{"formula": "H abstraction from CH3CH2I* to give CH2CH2I* and H* on Mo(110) bearing 1.7 PhEt per nm²", "case": "1.75 nm² cell, PhEt: ethylbenzene", "xc": "rev-vdW-DF2", "remark": "this method missed its lab check on clean surfaces' barriers; the layer rearranges into a higher form than its reference, and a lower one may exist; the search may have missed a lower arrangement of the layer; any barrier to entering the layer is left out; the saddle is mainly another motion than the bond's breaking; a reactant or product has no intact minimum; further bonds break past the saddle", "transition-state energy relative to the gas-phase reactant [eV]": -1.03}
{"formula": "reaction Co(acac)3* → Co(CH3C(O)CHC(CH2)O)(acac)2* + H* on Si-terminated CoSi2(111) precovered with 5.4 Cl per nm²", "case": "1.49 nm² cell, acac: acetylacetonate", "xc": "rev-vdW-DF2", "remark": "this method missed its lab check on clean surfaces' barriers; any barrier to entering the layer is left out", "transition-state energy relative to the gas-phase reactant [eV]": -0.12}
{"formula": "reaction Ir(CH2CHCHCH2)(Cp)* → Ir(Cp)* + CH2CHCHCH2* on Ir(211) precovered with 7.7 O per nm²", "case": "1.82 nm² cell", "xc": "RPBE//rev-vdW-DF2", "transition-state energy relative to the gas-phase reactant [eV]": 1.47, "ΔEa,app (covered − clean), with gas-phase reference states [eV]": 3.16}
{"formula": "the reaction HCOOH* → CHOH* + O* on Rh(111) precovered with 1.9 (EtCp) per nm²", "case": "1.57 nm² cell", "xc": "rev-vdW-DF2", "remark": "this method missed its lab check on clean surfaces' barriers; any barrier to entering the layer is left out", "transition-state energy relative to the gas-phase reactant [eV]": 0.23}